DFT results

| Compound | Case | Theory | Remark | Harmonic frequency [cm-1] |
|---|---|---|---|---|
| hydroxylated (101) face of α-cristobalite SiO2 with 4.9 OH nm⁻² present as single silanols | band of the bend of CH bonded to two C and Ir (the 6th highest in wavenumber of 8 such; one mode per cell) at the reacting site after the step O-H* + Ir(EtCp)(cod) → O-Ir(cod)* + EtCpH (cod = 1,5-cyclooctadiene), cell covering 1.6 square nanometres | r²SCAN+rVV10 | such values missed their lab check in r2SCAN+rVV10; the product may have lower forms | 944 |